clean (101) facet of anatase-phase TiO2, ordered monolayer of the carboxylic acid C7HF5O2 (R-COOH → RCOO* + H*, R = pentafluorophenyl, H* on a surface anion), surface density 3.45 molecules per nm², 2 in each cell / optB88-vdW on rev-vdW-DF2 geometries (remark: this kind of calculation missed its lab check; such changes were mostly too negative) / change in work function on coating (the step in the vacuum level, with no band bending) 0.00 eV